At the r2SCAN level, AgCuHgPbTe4 [I-4] (on the lattice of AgCuHgGeTe4) shows a DOS near E_F (about ±0.2 eV) of 0.176 states/eV per atom. At the PBEsol level, tetragonal AgAl [I41/amd] (in the AgIn lattice) shows a (ρλ)_c of 9.079 10⁻¹⁶ Ω m². According to HSE06, tetragonal TaSi [I41md] (remark: without LO-TO splitting) has a highest optical phonon frequency at Γ of 392 cm^-1. According to rVV10, trigonal SnNbS3Se [P3m1] has a K_0 of 41 GPa. According to PBEsol, tetragonal ordered Mo2Si0.25Ge0.75 [P422] has a volume of 15 A^3/atom. At the r2SCAN level, hexagonal TiHf2B6 [P6/mmm] shows a DOS near E_F (about ±0.2 eV) of 0.113 states/eV per atom. At the M11 level, cubic Cs2FeCdC6N6 [Fm-3m] (at 2 GPa) shows a calculated band gap E_g of 10.2 eV. According to SOGGA11, Al2BP3 [Imm2] (+2.25% biaxial strain in the (001) plane, other dimensions held) has a strain energy per atom of 11.95 meV atom⁻¹ and a ⟨σ_∥⟩ (tension positive) of 4.836 GPa. According to LMBJ, rhombohedral NaYS2 [R-3m] has a calculated direct band gap of 3.988 eV. According to PBEsol, orthorhombic CuYS2 [Pnma] (remark: without LO-TO splitting) has a highest optical phonon frequency at Γ of 374 cm^-1. At the r2SCAN level, tetragonal YSc3Zn4 [P4/mmm] shows a phonon contribution to the basal-plane electrical resistivity at 300 K of 31.72 μΩ·cm, a ρ_c (phonon-limited, 300 K) of 40.05 μΩ·cm, a dimensionless electron–phonon coupling λ_el-ph of 0.394 and an electronic mean free path at T = 300 K of 3.970 nm. According to r²SCANh, marcasite-type FeSe2 [Pnnm] has a calculated direct band gap of 2.058 eV. According to r²SCAN+D4, trigonal Mg2Hg2Se3Te [P3m1] (+2% (0001) biaxial strain) has a strain energy per atom of 5.581 meV atom⁻¹ and a ⟨σ_∥⟩ (tension positive) of 1.537 GPa. According to SevenNet-0 (machine-learned potential), Gd3KNa2S6 [C2/m] has a frequency of the lowest Γ-point optical mode (negative values denote imaginary frequencies) of 67.16 cm^-1. At the PET-MAD-S 1.6 (machine-learned potential) level, rhombohedral Pb2CdSnTe4 [R3m] shows a ΔE_f of -0.4 eV per atom. According to PET-MAD-S 1.6 (machine-learned potential), rhombohedral In2Al5As4P3 [R3m] has a K_0 of 68 GPa. At the LDA level, CdZn2STe2 [C222] (remark: doubtful: it includes the strain energy of another functional's geometry) shows a ΔE_f of -0.3 eV per atom. At the revTPSS level, cubic WNi3 [Pm-3m] shows a magnetic moment per atom of 0.5 μB per atom. According to SevenNet-l3i5 (machine-learned potential), tetragonal ordered Sn0.3Si0.7 [I-4m2] (+3% uniaxial deformation along [110], cell otherwise fixed) has a strain energy per atom of 6.822 meV atom⁻¹ and a longitudinal stress in uniaxial tension (+) or compression (−) of 2.934 GPa. At the BLYP level, cubic Mg2GeO4 [Fd-3m] (+3% uniaxial deformation along [001], cell otherwise fixed) shows a strain energy per atom of 6.944 meV atom⁻¹ and a longitudinal stress in uniaxial tension (+) or compression (−) of 6.735 GPa. At the MACE-MPA-0 (machine-learned potential) level, cubic YMgZnAl [F-43m] (at 1.5 GPa) shows a frequency of the lowest Γ-point optical mode (negative values denote imaginary frequencies) of 123.9 cm^-1. At the PET-OMat-S (machine-learned potential) level, tetragonal LaY2In3 [P4/mmm] shows a G_H of 17.48 GPa, an aggregate Young's modulus Y (VRH) of 47.36 GPa, a stiffness matrix element C11 of 57.49 GPa, a stiffness matrix element C12 of 52.92 GPa, a stiffness matrix element C13 of 50.95 GPa and a stiffness matrix element C33 of 64.52 GPa. At the SCAN+rVV10 level, trigonal InGaAl2P4 [P3m1] shows a calculated band gap E_g of 1.5 eV. According to SevenNet-0 (machine-learned potential), rhombohedral CuGeAsTe [R3m] has a stiffness matrix element C44 of 5.60 GPa, a Poisson's ratio (Hill) of 0.462, a longitudinal wave velocity of the polycrystalline aggregate of 3.244 km/s, a shear sound speed (polycrystalline) of 0.865 km/s and a θ_D from the mean sound velocity of 100.1 K. At the PBEsol level, triclinic CsSnGaF6 [P1] (uniaxially strained by -1.2% along [001]) (remark: without LO-TO splitting) shows a highest optical phonon frequency at Γ of 529 cm^-1. According to HSE06+D3, Ga2TeS [P63mc] (at 4 GPa) has a frequency of the lowest Γ-point optical mode (negative values denote imaginary frequencies) of 25.84 cm^-1. At the PBEsol level, rhombohedral Mg2Ni3In [R-3m] shows a frequency of the lowest Γ-point optical mode (negative values denote imaginary frequencies) of 83.01 cm^-1, a phonon contribution to the basal-plane electrical resistivity at 300 K of 27.85 μΩ·cm, a ρ_c (phonon-limited, 300 K) of 12.23 μΩ·cm, a dimensionless electron–phonon coupling λ_el-ph of 0.220 and an electronic mean free path at T = 300 K of 8.486 nm. According to MACE-MPA-0 (machine-learned potential), monoclinic ScInSb2Se2Te4 [Pm] (remark: doubtful: it includes the strain energy of another functional's geometry) has a ΔE_f of -0.5 eV per atom. At the PET-OMat-S (machine-learned potential) level, monoclinic Li2MgSnS4 [P2/m] shows a frequency of the lowest Γ-point optical mode (negative values denote imaginary frequencies) of 82.39 cm^-1. According to PBEsol+SOC, tetragonal CaRuO4 [I41/a] (remark: doubtful: the gap is so narrow that the bands may be crossed or inverted) has a calculated direct band gap of 0.239 eV. At the r2SCAN level, tetragonal ScCu2O4 [I41/a] shows a volume of 10 A^3/atom. At the r2SCAN level, monoclinic GaSb4As5 [Cm] shows a calculated band gap E_g of 1.1 eV.